Computed values

Compound  Symmetry  Theory  Mixing energy relative to BaI₂ and BaBr₂ in the Fm3̄m structure [meV/atom]
BaIBr  F-43m  PBEsol+D3  27.92